DFT results

Crystal, System, Method, Remark, Result
"free-standing (110) thin film of cubic zinc blende GaN (space group F-43m), 10 cation layers thick", "6 H2O adsorbed per side per 57 Å², (2×2) surface unit cell, indices of the 4.5 × 4.5 × 4.5 Å bulk cell", r²SCAN+rVV10, not checked against measurements; some molecules are loosely bound and turn easily; sensitive to the arrangement of H, "absolute vacuum-level difference between the two surfaces 0.01 eV; ionisation energy minus that of the adsorbate-free film (taken from the bulk valence band edge, mean of both sides) -0.93 eV"
unsupported (100) slab of rutile GeO2 (space group P42/mnm) containing 6 cation layers, 5 adsorbed H2O per face in a 2×2 cell (51 Å²), r²SCAN on r²SCAN+rVV10 geometries, not checked against measurements; some molecules are loosely bound and turn easily; sensitive to the arrangement of H, absolute vacuum-level difference between the two surfaces 0.02 eV
antipolar Pbca ZrO2 (201) slab in vacuum (8 cation layers), "indexing cell 10.1 Å × 5.3 Å × 5.1 Å, H2O uptake of 6 per 75 Å² per side", PBEsol on r²SCAN+rVV10 geometries, not checked against measurements; some molecules are loosely bound and turn easily; sensitive to the arrangement of H, absolute vacuum-level difference between the two surfaces 0.00 eV
"P-3m1 hexagonal La2O3 (11-20) film, free-standing, 8 cation layers", "indexing cell 3.9 Å × 3.9 Å × 6.1 Å, HF uptake of 2 per 41 Å² per side", PBEsol on r²SCAN+rVV10 geometries, not checked against measurements; sensitive to the arrangement of H, absolute vacuum-level difference between the two surfaces 0.01 eV